DFT results

- OH-terminated α-cristobalite SiO₂(101) bearing 4.9 single Si–OH groups per square nanometer, C atom (in C2H6InO3; bonded to 3 H and In) of the adsorbed product of the step O-InMe2* + O3 → O-InMe(OOOMe)* (earlier: InMe3 binds at O-H and loses Me as CH4), adsorption density 0.61 nm⁻²: r²SCAN on r²SCAN+rVV10 geometries (remark: the product may have lower forms) Bader charge of C (ground state) -0.40 e, Bader charge of C (with the core hole, counting its charge) -1.20 e, adsorbate's gain of Bader electrons with the core hole (which overstates the charge transfer) 0.14